First-principles data

r2SCAN meta-GGA run on Hf2 Sc1 Si2 in #127 finished: log-log slope of magnetic moment versus volume = -0.31, bulk modulus B = 131 GPa
r2SCAN+U run on F16 Mn7 in #148 finished: electron occupation of the 3d subshell per manganese atom = 5.0, centre of gravity of the occupied Mn 3d states with respect to the top of the valence band = -2.24 eV, electron occupation of the 2p subshell per fluorine atom = 5.7, centre of gravity of the occupied F 2p states with respect to the top of the valence band = -4.32 eV
r2SCAN+rVV10 run on La4Ni3Sb8 in P-4m2 finished: ΔH_f = -0.90 eV atom⁻¹
HSE06 hybrid DFT run on Cs3 Pm1 S6 U2 in #12 (remark: 4f levels left out) finished: calculated direct band gap = 0.55 eV
r2SCAN+rVV10 shifted to the HSE06 gap run on Mn1 Sb2 Te4 in #12 finished: refractive index n (λ → ∞) = 4.45, ε_∞ = 19.8, 589 nm refractive index = 5.31, Δn (long-wavelength limit) = 0.520, birefringence at a wavelength of 589 nm = 1.121, absorption threshold for vertical transitions at α = 1 μm⁻¹ = 1.22 eV
r2SCAN shifted to the HSE06 gap run on Ir2 Sb2 Ta1 Y1 in #31 finished: n_a(589 nm) = 4.80, n (E ∥ b, λ = 589 nm) = 4.99, index of refraction along c at a wavelength of 589 nm = 4.88
r2SCAN meta-GGA run on Cr1 Mg3 N3 in #63 finished: magnetic moment per atom = 0.00 Bohr magnetons per atom
r2SCAN meta-GGA run on Ce1 La1 N4 Pr2 in #10 finished: Ce local moment (Pr 4f moments not included) = 0.48 Bohr magnetons
r2SCAN meta-GGA run on Ta3InC in Cmcm finished: reflectivity at 450 nm = 46 %, reflectivity at 550 nm = 51 %, reflectivity at 633 nm = 53 %, reflectivity at 650 nm = 53 %
HSE06 hybrid DFT run on anti-litharge CuI finished: calculated energy band gap = 2.91 eV; vs experiment: CuI (γ, zincblende, F-43m): band gap 3.12 eV (0 K, direct)
r2SCAN meta-GGA run on La2Pd4Sn3Bi in P-4m2 finished: abs. cross section per particle volume (small sphere in water, 400–700 nm) = 23 μm²/μm³, abs. cross section per particle volume (small sphere in water, 700–1350 nm) = 7.2 μm²/μm³
r2SCAN+rVV10 run on Ta1 Te2 in #12 finished: reflectivity at 450 nm = 39 %, reflectivity at 550 nm = 38 %, reflectivity at 633 nm = 37 %, reflectivity at 650 nm = 37 %
r2SCAN+rVV10 run on Cl8 Np1 Pb2 Rb1 in #47 finished: b-axis hole mass m_h,b = 6.1 m_e
r2SCAN meta-GGA run on Al1 Sb1 Ti4 in #12 (remark: metallic, and in good metals electrons carry most of the heat) finished: bulk-to-shear modulus ratio = 1.75, P-wave velocity V_P = 6.32 km/s, shear-wave speed c_s = 3.60 km/s, mean acoustic wave velocity = 4.00 km/s, Θ_D = 460 K, minimum lattice thermal conductivity = 1.1 W/(m K)
HSE06 hybrid DFT run on Ba2 Bi3 Mg2 in #12 finished: calculated energy band gap = 0.45 eV
r2SCAN+rVV10 run on Mg1 Sb1 Y1 in #139 finished: electron occupation of the 4d subshell per yttrium atom = 2.4, centre of gravity of the occupied Y 4d states with respect to the Fermi energy = -2.45 eV, electron occupation of the 5s subshell per antimony atom = 1.6, centre of gravity of the occupied Sb 5s states with respect to the Fermi energy = -10.43 eV, electron occupation of the 5p subshell per antimony atom = 4.2, centre of gravity of the occupied Sb 5p states with respect to the Fermi energy = -3.63 eV